Computed values

compound & space group & method & volume [Å³ per atom] \\
\hline
ZnScMo3O8 & Cc & r2SCAN+U & 12 \\
indium gallium zinc oxide & Cm & r2SCAN & 12 \\